Calculated properties

We ran r²SCAN on an O atom (bonded to 2 Ga and 1 Zn; 3.14 Å from the defect) at an O vacancy (charge 0; the missing O was bonded to 1 Ga and 3 Zn; nearest metals Zn at 1.7 Å, Zn at 1.8 Å, Ga at 1.8 Å, Zn at 2.6 Å and In at 3.4 Å) in amorphous InGaZnO4 (remark: not checked against measurements; a learned potential made the glass; with the core hole its sign may differ) and found that its initial-state O 1s binding energy relative to the average for oxygen in the defect-free film is -0.53 eV and its ΔE_B(O 1s, initial state) with respect to the same site in the defect-free cell is 0.01 eV.